Computed values

At the r2SCAN+rVV10, against HSE06's band edges level, H in an interstitial position (H_i) in anorpiment (As2S3) [P-1] shows a depth of the defect's deepest level from the nearer band edge of 1.24 eV, a donor energy level below the bottom of the conduction band of 1.24 eV and an acceptor level of interstitial hydrogen above the valence-band maximum of 1.40 eV.
According to r2SCAN+rVV10, against HSE06's band edges, H in an interstitial position (H_i) in Zn4SiTe6 [C222] has a depth of the defect's deepest level from the nearer band edge of 0.92 eV, a donor energy level below the bottom of the conduction band of 1.06 eV and an acceptor energy level EA measured from the top of the valence band of 0.92 eV.